Calculated properties

amorphous MoO3 with 4.1 OH per nm² (a model of molybdenum's native oxide), carrying the product of Ru(dmbd)(CO)3 → Ru(dmbd)(CO)2* + CO, reaction Ru(dmbd)(CO)2* + H2 → RuH(dmbd)(CO)2* + H* (with that H on an atom that held the fragment), 1.46 nm² supercell, gas pressure 10 Pa / transition-state theory on rev-vdW-DF2//r2SCAN+rVV10 (remark: not checked against measurements; from a constrained structure, not a true saddle; its electronic state is in doubt; one patch of a glass that a learned potential made; the adsorbed and transition states count from slightly different forms of the surface; the precursor's own reaction is doubtful; the reference surface relaxed to a lower form; with estimated vibrations) / Arrhenius Ea of the reaction from the adsorbed state at 250 °C: 0.59 eV / log10 k_fwd (k_fwd in s⁻¹, adsorbed reactant) at 250 °C: 7.9
pristine TiN(100), reaction [C4H9S]* + LaCp3 → C5H5* + [C4H9S]La(C5H5)2 (LaCp3 = tris(cyclopentadienyl)lanthanum) at a full inhibitor layer of butanethiol (bound by BuSH → C4H9S* + ½ H2; 5.6 per nm²), less one molecule per cell,, 1.78 nm² supercell, gas pressure 10 Pa / transition-state theory on r2SCAN+rVV10 (remark: not checked against measurements; from a constrained structure, not a true saddle; the reference layer relaxed to a lower form; the top may be a constrained point on the way into the layer; with estimated vibrations) / Arrhenius Ea of the reaction from the adsorbed state at 250 °C: 1.84 eV / log₁₀ of the Arrhenius prefactor for the surface reaction starting from the adsorbed state, in s⁻¹, at 250 °C: 13.1 / log10 k_fwd (k_fwd in s⁻¹, adsorbed reactant) at 250 °C: -4.6 / log10 γ (γ = reaction probability per collision) at 250 °C: -13.9
clean amorphous HfO2, reaction [C6H5N]H* + HfCl4 → [C6H5N]HfCl3* + HCl at a full inhibitor layer of aniline (bound by aniline → C6H6N* + H*; 1.7 per nm²), less one molecule per cell,, 1.19 nm² supercell, gas pressure 10 Pa / transition-state theory on optB88-vdW//r2SCAN+rVV10 (remark: not checked against measurements; from a constrained structure, not a true saddle; one patch of a glass that a learned potential made; the reference layer relaxed to a lower form; the true top may be higher; with estimated vibrations) / Arrhenius Ea of the reaction from the adsorbed state at 250 °C: 1.79 eV / log10 k_fwd (k_fwd in s⁻¹, adsorbed reactant) at 250 °C: -4.2 / log10 γ (γ = reaction probability per collision) at 250 °C: 0.0
Cu2O(100) with 5.6 bridging OH per nm² (a model of copper's native oxide), carrying the product of O-H* + Mo(NMe2)4 → O-Mo(NMe2)3* + HNMe2, reaction Mo(NMe2)3* + H2 → MoH(NMe2)2* + HNMe2, 1.43 nm² supercell, gas pressure 10 Pa / transition-state theory on HSE06-D3(BJ)//r2SCAN+rVV10 (remark: not checked against measurements; its electronic state is in doubt) / Arrhenius Ea of the reaction from the adsorbed state at 250 °C: 1.12 eV / log10 k_fwd (k_fwd in s⁻¹, adsorbed reactant) at 250 °C: -0.7 / log kb (base 10, backward reaction, s⁻¹) at 250 °C: 3.5 / log10 γ (γ = reaction probability per collision) at 250 °C: -14.2
clean W(110) surface, reaction HfCl4 → HfCl3* + Cl* at a full inhibitor layer of 3-hexyne (bound by hexyne → C6H9* + ½ H2; 3.4 per nm²), less one molecule per cell,, 1.48 nm² supercell, gas pressure 10 Pa / transition-state theory on optB88-vdW//r2SCAN+rVV10 (remark: not checked against measurements; from a constrained structure, not a true saddle; the top may be a constrained point on the way into the layer; with estimated vibrations) / Arrhenius Ea of the reaction from the adsorbed state at 250 °C: 0.26 eV / log kb (base 10, backward reaction, s⁻¹) at 250 °C: 1.0
amorphous Si3N4 with surface densities of 4.3 NH2 and 4.3 NH per nm², reaction [C6H12BO2]* + Ru(tmm)(CO)3 → [C6H12BO2]Ru(tmm)(CO)2* + CO (Ru(tmm)(CO)3 = tricarbonyl(trimethylenemethane)ruthenium) at a full inhibitor layer of pinacolborane (bound by HBpin + H* → BC6H12O2* + H2; 1.7 per nm²), 1.16 nm² supercell, gas pressure 10 Pa / transition-state theory on optB88-vdW//r2SCAN+rVV10 (remark: not checked against measurements; its edge-sharing tetrahedra may be unusually reactive; one patch of a glass that a learned potential made; the slab has a lower form; with estimated vibrations) / Arrhenius Ea of the reaction from the adsorbed state at 250 °C: 2.02 eV / log10 k_fwd (k_fwd in s⁻¹, adsorbed reactant) at 250 °C: -6.0 / log kb (base 10, backward reaction, s⁻¹) at 250 °C: 9.6 / log10 γ (γ = reaction probability per collision) at 250 °C: -17.3
clean Ru(0001) surface, reaction [C2H3O2]* + TiCl4 → Cl* + [C2H3O2]TiCl3* at a full inhibitor layer of acetic acid (bound by AcOH → C2H3O2* + ½ H2; 7.6 per nm²), less one molecule per cell,, 1.57 nm² supercell, gas pressure 10 Pa / transition-state theory on r2SCAN+rVV10 (remark: not checked against measurements; from a constrained structure, not a true saddle; with estimated vibrations) / Arrhenius Ea of the reaction from the adsorbed state at 250 °C: 0.23 eV / log₁₀ of the Arrhenius prefactor for the surface reaction starting from the adsorbed state, in s⁻¹, at 250 °C: 11.7 / log10 k_fwd (k_fwd in s⁻¹, adsorbed reactant) at 250 °C: 9.5 / log kb (base 10, backward reaction, s⁻¹) at 250 °C: 0.3 / log10 of the gross forward rate per site in s⁻¹ at 250 °C, not corrected for the reverse reaction: 3.0
clean Cu(110) surface, reaction Ru(EtCp)2 → C14H17Ru* + H* (by C-H scission; Ru(EtCp)2 = bis(ethylcyclopentadienyl)ruthenium) at a full inhibitor layer of (dimethylamino)trimethylsilane (bound by SiMe3(NMe2) → SiC5H14N* + ½ H2; 1.9 per nm²), 1.08 nm² supercell, gas pressure 10 Pa / transition-state theory on rev-vdW-DF2//r2SCAN+rVV10 (remark: not checked against measurements; with estimated vibrations) / Arrhenius Ea of the reaction from the adsorbed state at 250 °C: 1.82 eV / log10 k_fwd (k_fwd in s⁻¹, adsorbed reactant) at 250 °C: -3.9 / log kb (base 10, backward reaction, s⁻¹) at 250 °C: 4.9 / log10 γ (γ = reaction probability per collision) at 250 °C: -16.5